Computed values

Ni(CO) adsorbate on NiAl(100), Al-terminated by rev-vdW-DF2 -> net adsorbate charge (Bader partitioning of the electron density) -1.92 e, change in work function due to adsorption of one adsorbate per 1.0 nm² 0.61 eV, highest adsorbate normal-mode frequency (harmonic approximation) 1990 cm^-1
Bi-doped Σ5 (210)[001] symmetric tilt grain boundary of bcc Mo, 0.89 nm² per solute atom by r²SCAN (remark: only its sign was checked against measurements) -> free-surface minus interface segregation energy per solute atom (Rice-Wang, negative = embrittling), with the solute at its as-cleaved surface site -2.32 eV, ΔW_sep (solute at its as-cleaved surface site) -0.42 J/m2
the gas-phase dissociative ionization e⁻ + Nb(tBu)Cl4 → Nb(tBu)Cl3⁺ + Cl + 2 e⁻ by PBE0-D3(BJ)//ωB97X-D3(BJ) (remark: not checked against measurements) -> thermodynamic energy threshold E_thr at 0 K 9.91 eV
a Si vacancy near the interface of SiO2 on Si0.75Ge0.25(110) strained to Si, 6.5 Å into the Si0.75Ge0.25 from interface 2, at a site bonded to 2 Ge + 2 Si by HSE (remark: one site in one model) -> net spin magnetic moment in charge state +2 0.00 μ_B, shortest distance between neighboring atoms across the vacancy, Si-Ge, charge state +2 3.63 Å
amorphous oxide of In and Ga in the atomic ratio 2:1, In atom (bonded to 5 O; 3.04 Å from the defect) at interstitial H (charge -1; as H on metal; nearest metals In at 1.7 Å, Ga at 2.6 Å, In at 2.8 Å, In at 3.0 Å and In at 3.4 Å) by HSE06 on r2SCAN geometries (remark: such values missed their lab check, which had only other elements; a learned potential made the glass; usually not the lowest form at this charge; includes a lasting rearrangement of the glass) -> ¹¹⁵In nuclear quadrupole coupling constant (C_Q) -236 MHz
ligand redistribution RhCl(CO)2(g) + SiF4(g) → RhF(CO)2(g) + SiClF3(g) by transition-state theory with Eckart tunneling on ωB97M-V//ωB97X-D3(BJ) (remark: not checked against measurements; in ωB97M-V at 300 °C it's limited by the products' separation, so only an upper bound; overstated, as the saddle lies below the reactants) -> log10 k at 100 °C (high-pressure limit, k in cm³ molecule⁻¹ s⁻¹) -25.3, log10 k at 200 °C (high-pressure limit, k in cm³ molecule⁻¹ s⁻¹) -21.7, log10 k at 300 °C (high-pressure limit, k in cm³ molecule⁻¹ s⁻¹) -19.4, log10 k at 400 °C (high-pressure limit, k in cm³ molecule⁻¹ s⁻¹) -17.7
RhCl2 + GeH3Cl abstraction channel of the gas-phase RhCl3 + GeH3 reaction by transition-state theory with Eckart tunneling on ωB97M-V//ωB97X-D3(BJ) (remark: not checked against measurements; in ωB97M-V at 300 °C it's limited by collisions, so only an upper bound; a ground state's spin is unsure; needs a change of spin, so may be far slower; overstated, as the saddle lies below the reactants) -> log10 of the reaction probability per collision (100 °C, doublet path, high-pressure limit) 0.0, log10 of the reaction probability per collision (200 °C, doublet path, high-pressure limit) 0.0, log10 of the reaction probability per collision (300 °C, doublet path, high-pressure limit) 0.0, log10 of the reaction probability per collision (400 °C, doublet path, high-pressure limit) 0.0
amorphous phase of InGaZnO4 (3 K/ps quench), O atom (bonded to 1 In, 1 Ga and 2 Zn; 3.52 Å from the defect) at interstitial H (charge -1; as a hydroxyl; nearest metals Ga at 2.4 Å, Zn at 2.4 Å, In at 2.5 Å, In at 2.8 Å and Ga at 3.3 Å) by LAK on r2SCAN geometries (remark: such values missed their lab check; a learned potential made the glass; it may ionize in a larger cell; metals trap two of the electrons, and in HSE06 such forms are almost never as stable as charge +1; includes a lasting rearrangement of the glass) -> oxygen-17 quadrupolar coupling C_Q -2.84 MHz
a bilayer of α-In2Se3-type Ga2Te3 (fourfold side down) in AbBcA AcCbA stacking, sites lettered from the bottom, anions in capitals by r2SCAN+rVV10 (remark: not checked against measurements; rough, as the gap is nearly or fully closed; a layer's own planes slip at some shifts, so it may keep its form only by symmetry) -> energy above the AbBcA BaAcB stacking 95.28 meV per unit cell, d_int (distance between the layers' facing atomic planes) 4.250 Å, out-of-plane potential difference (top minus bottom, in vacuum) -1229.3 mV
HfAl3 (space group I4/mmm), free-standing [001] nanowire (d = 0.44 nm), Al3Ti-type (D022), 8 atoms per axial period, composition Al6Hf2 by r²SCAN (remark: partly reconstructed from the ideal cut; magnetic here, unlike the bulk, perhaps spuriously) -> Fermi-level DOS per atom 0.295 states/(eV atom)
ordered In0.125Al0.875N (space group Cm), platinum substituting for indium, ordered phase of the alloy by r2SCAN with HSE06 band edges (remark: a charge may not be stable) -> highest stable charge q 3 e
rhombohedral Bi2Se3 (space group R-3m), Ge on Se's site, on the 6c site with 3 Bi neighbours at a mean 2.85 Å by r2SCAN+rVV10 with HSE06 band edges (remark: spin-orbit coupling matters here, and is left out; this method missed its lab check) -> transition level (3+/4+) above Ev 0.44 eV, transition level (3+/4+) below Ec 0.37 eV
amorphous phase of In-Ga-Zn-O with 3:2:1 cation stoichiometry, O atom (bonded to 1 In, 1 Ga and 1 Zn; 2.43 Å from the defect) at an O vacancy holding one H (charge -1; as H on metal; the missing O was bonded to 2 In, 1 Ga and 1 Zn; nearest metals Zn at 1.8 Å, Ga at 2.0 Å, In at 2.2 Å, In at 2.6 Å and In at 3.3 Å) by HSE06 on r2SCAN geometries (remark: such values missed their lab check; a learned potential made the glass; it may ionize in a larger cell; metals trap two of the electrons, and in HSE06 such forms are almost never as stable as charge +1; includes a lasting rearrangement of the glass) -> oxygen-17 quadrupolar coupling C_Q 3.77 MHz
amorphous phase of In-Ga-Zn-O with 2:1:2 cation stoichiometry, O atom (neighbours Ga at 1.81 Å (which has 4 O), Zn at 2.01 Å (3 O), In at 2.43 Å (6 O), In at 2.51 Å (6 O); 3.15 Å from the defect) at an O vacancy (charge 0; the missing O was bonded to 3 In and 1 Zn; nearest metals In at 1.7 Å, Zn at 1.8 Å, In at 2.1 Å, In at 2.6 Å and Zn at 3.5 Å), smeared by 1 eV, energy axis anchored to the peak position measured for ZnO by r2SCAN with half a core hole (remark: not checked against measurements; a learned potential made the glass) -> peak absorption cross section at the oxygen K edge (1st peak out of 2) 1.17 Mb, O K-edge absorption cross section at the 2nd of 2 peaks 0.88 Mb
Si(001)/SiO2 interface, model 3, Si dangling bond (backed by three Si, a centre of the Pb family) with added OH near the interface, 0.9 Å from interface 1 on the Si side by HSE (remark: one site in one model; the passivant also bonds to other atoms; its rebonding leaves an atom further out short of a bond; its depth differs with its charge) -> net spin magnetic moment in charge state +2 0.00 μ_B
silicon (100) surface in the 2×1 reconstruction with one bromine atom bonded to each dimer atom, C atom (in CH3; bonded to 3 H, and to Si of the surface) of reacted GaMe3 (split into C2H6BrGa (with Br from the slab, with no bond to the surface) and CH3 (on Si)), surface coverage 0.85 nm⁻² by PBEsol ΔSCF on r2SCAN+rVV10 geometries (remark: its lab check passed, but had no case like this; other products may be lower) -> C 1s binding energy (referenced to the vacuum level of the adsorbate-free surface, calibrated to one measured line) 288.93 eV
zinc on the hafnium site near the interface of a-HfO2 on a-In3GaZn2O8, 0.1 Å deep in the a-In3GaZn2O8 layer measured from interface 1, bonded to 6 O by HISS (remark: one site in one model; a metastable level in HSE06; the glass itself may hold the carrier; involves a charge at which the stack's own anions bond to each other; the same calculation in HSE06 missed its lab check) -> E(0/-1) − EV, with EV of amorphous In3GaZn2O8 2.38 eV
one C atom on a suspended h-BN monolayer with a six-atom vacancy formed by removing one ring, at its landing site by r2SCAN+rVV10 -> distance to the membrane center plane 0.02 Å, net Bader charge of carbon -0.20 e, magnetic moment in the PAW sphere of C 0.83 μ_B, distance from the guest C to the nearest N atom in the sheet 1.42 Å, distance from the guest C to the nearest B atom in the sheet 1.62 Å, greatest distance by which a membrane atom is displaced 0.42 Å
gaseous RhH(SiCl3)(C2H4)Cp by ωB97X-D3(BJ) -> μ 5.40 D
AlH(CH3)2* dissociation to Al(CH3)2* and H* on the Al/Sc-terminated Al3Sc(111) surface at a preadsorbed CH3 coverage of 8.6 nm⁻², periodic surface cell of 1.16 square nanometres by harmonic transition-state theory on optB88-vdW//rev-vdW-DF2 (remark: the same calculation in rev-vdW-DF2 missed its lab check on clean surfaces' barriers) -> log10 k_fwd (s⁻¹) at 200 °C 0.6, log10 k_fwd (s⁻¹) at 300 °C 2.6, log10 k_fwd (s⁻¹) at 400 °C 3.9, log10 of the reverse rate constant in s⁻¹ at 300 °C, per site at unit coverages 4.0, log10(reaction probability per collision from the gas) at 300 °C, site blocking by the layer ignored -8.4
amorphous oxide of Ga and Zn in the atomic ratio 1:1, O atom (bonded to 1 Ga and 3 Zn; 2.87 Å from the defect) at an O vacancy holding one H (charge -1; as H on metal; the missing O was bonded to 2 Ga and 1 Zn; nearest metals Ga at 1.4 Å, Ga at 2.0 Å, Zn at 2.0 Å, Ga at 3.3 Å and Ga at 3.5 Å) by r²SCAN (remark: such values missed their lab check; a learned potential made the glass; metals trap two of the electrons; includes a lasting rearrangement of the glass) -> oxygen-17 quadrupolar coupling C_Q -3.67 MHz, quadrupole asymmetry parameter η 0.30
P-doped CdTe (F-43m, 4.5×10²⁰ cm⁻³, 3.12% of Te sites substituted), regular array of uncharged dopant atoms, r2SCAN+rVV10-optimized cell of the undoped host, spin-orbit effects omitted by LAK on r2SCAN geometries (remark: not checked against measurements) -> free holes per dopant 1
gas-phase protolysis NbH3Cp2 + N2H4 → NbH3(NH2NH)Cp + CpH by ωB97M-V//ωB97X-D3(BJ) (remark: this method missed its lab check on transition metals' reaction enthalpies) -> enthalpy change from reactants to products at 298 K 109.3 kJ/mol, ΔG_rxn (100 °C, 1 bar) 99.5 kJ/mol, ΔG_rxn (200 °C, 1 bar) 96.6 kJ/mol, ΔG_rxn (300 °C, 1 bar) 93.7 kJ/mol, ΔG_rxn (400 °C, 1 bar) 90.7 kJ/mol
the first intermediate in the aqueous cleavage of the Si-Ge bond of SiH2(GeH3)-GeH3 (a cluster model of SiGe) by HF with H3O⁺, 3 further explicit waters, etchant at 1 mol/L, its parts already together, associative path; at this point: adduct by B3LYP-D4/C-PCM -> d(Si–Ge) for the bond to the leaving group 2.394 Å, new Si–F bond length 1.925 Å, angle between the newly formed bond and the leaving-group bond 90 °